Calculated properties

When ScZrAu in Cmcm is calculated with DFT-r2SCAN, the electronic DOS at the Fermi energy is 0.83 per eV per atom.
We ran DFT-r2SCAN on Ca2Pd3 in Immm and found that its reflectivity for light of wavelength 450 nm is 49 %, its reflectivity for light of wavelength 550 nm is 49 %, its reflectivity for light of wavelength 633 nm is 45 % and its reflectivity for light of wavelength 650 nm is 46 %.
We ran r2SCAN+U on CaV₄O₄(PO₄)₄ in P1̄ and found that its Weiss temperature is 5.0 K.
When Er₃NiSi₃ in C2/m is calculated with DFT-r2SCAN, the mean imaginary part of the interband dielectric function from 800 to 2500 nm is 29.
When Tl2YBiS4 in P2/m is calculated with r2SCAN+rVV10, the nearest-neighbour bond length d(Y–S) is 2.76 Å, the nearest-neighbour bond length d(Bi–S) is 2.82 Å and the nearest-neighbour bond length d(Tl–S) is 3.17 Å.
When Cr₃RhB₃ in Cmcm is calculated with DFT-r2SCAN, the formation enthalpy is -0.3 eV atom⁻¹.
When Ba₁₉In₉N₉ in C2/m is calculated with r2SCAN+rVV10, the plasma frequency is 0.65 eV, the vF,rms is 1.20 ×10⁵ m/s, the ρ0λ product is 161 ×10⁻¹⁶ Ω m², the smallest intraband plasma frequency is 0.32 eV, the maximum Drude plasma frequency is 0.99 eV and the ρλ product along the best axis is 76.0 ×10⁻¹⁶ Ω m².
We ran DFT-r2SCAN on the 119Sn nuclear gamma resonance (NGR) spectrum of LaRh₂GaSn in P4/nmm and found that its Sn isomer shift δ (vs. CaSnO₃ or SnO₂) is 1.68 mm/s, its electric quadrupole splitting at the tin nucleus is 0.40 mm/s, its Vzz at the Sn nucleus is -4.78 ×10²¹ V/m² and its electric field gradient asymmetry η at the tin nucleus is 0.00.
When K₄BaP₂S₈ in Ibam is calculated with r2SCAN+rVV10, the energy separation between the two highest valence bands is 0.00 eV.
We ran DFT-r2SCAN on V5FeRu6 in Cmmm and found that its ρλ along the worst axis is 10.2 ×10⁻¹⁶ Ω m² and its current spin polarisation P is -50 %.
We ran DFT-r2SCAN on CaMgPt in P6̄2m and found that its N(EF) with SOC is 0.36 per eV per atom and its E_coh (SOC) is 3.81 eV atom⁻¹.
We ran DFT-r2SCAN on CaAu₈Zn₂ in C2/m and found that its volume per atom is 18 Å³/atom.
When Rb₂CoS₂ in Ibam is calculated with r2SCAN+rVV10, the Vzz at the Rb nucleus is -3.26 ×10²¹ V/m², the electric field gradient asymmetry η at the rubidium nucleus is 0.49, the Rb quadrupolar coupling magnitude is 10.5 MHz, the highest ν_NQR(Rb) is 5.47 MHz, the Vzz at the Co nucleus is -1.94 ×10²¹ V/m² and the electric field gradient asymmetry η at the cobalt nucleus is 0.60.
We ran DFT-r2SCAN on Mg8IrPt2 in C2/m and found that its elastic tensor component C11 is 87.5 GPa, its elastic tensor component C12 is 43.6 GPa, its elastic tensor component C13 is 42.8 GPa, its elastic tensor component C22 is 137 GPa, its elastic tensor component C23 is 66.0 GPa and its elastic tensor component C33 is 125 GPa.
When Li2MgGeBr6 in R3 is calculated with r2SCAN+rVV10, the energy above the convex hull is 37 meV atom⁻¹, the atomization energy per atom is 3.14 eV atom⁻¹ and the D_calc is 3.96 g/cc.
We ran r2SCAN+U on CeCmZr₂O₇ in Imma and found that its avg. Bader vol. (Ce) is 17.5 Å³, its Bader basin volume averaged over Cm sites is 17.2 Å³, its avg. Bader vol. (Zr) is 10.1 Å³ and its avg. Bader vol. (O) is 14.1 Å³.
When Ti₃NiPd₃As₄ in Pm is calculated with DFT-r2SCAN, the ρλ along the worst axis is 198 ×10⁻¹⁶ Ω m².
When CsAgPSe₃ in P2₁/c is calculated with r2SCAN+rVV10, the energy separation between the two highest valence bands is 0.17 eV.
We ran DFT-r2SCAN on LiMg₂OsH₇ in P6₃/mmc and found that its E_coh (SOC) is 3.06 eV atom⁻¹.
When MgInGa₆ in P4/mmm is calculated with DFT-r2SCAN, the average Bader charge of Mg is 1.56 e, the average Bader charge of In is 0.23 e and the average Bader charge of Ga is -0.30 e.
When CoAl₃ in P4₂/mnm is calculated with DFT-r2SCAN, the reflectivity for light of wavelength 450 nm is 47 %, the reflectivity for light of wavelength 550 nm is 48 %, the reflectivity for light of wavelength 633 nm is 46 % and the reflectivity for light of wavelength 650 nm is 47 %.
When CsBiN in C2/m is calculated with r2SCAN+rVV10, the mean imaginary part of the interband dielectric function from 800 to 2500 nm is 12.
When BaZn2Al3 in P6/mmm is calculated with DFT-r2SCAN, the Vzz at the Ba nucleus is 3.88 ×10²¹ V/m², the electric field gradient asymmetry η at the barium nucleus is 0.00, the Ba quadrupolar coupling magnitude is 22.1 MHz, the highest ν_NQR(Ba) is 11.1 MHz, the Vzz at the Zn nucleus is -4.51 ×10²¹ V/m² and the electric field gradient asymmetry η at the zinc nucleus is 0.00.
When La₂CoGaSn in P4/mmm is calculated with DFT-r2SCAN, the avg. Bader vol. (La) is 23.8 Å³, the avg. Bader vol. (Co) is 16.7 Å³, the avg. Bader vol. (Ga) is 22.5 Å³ and the avg. Bader vol. (Sn) is 40.9 Å³.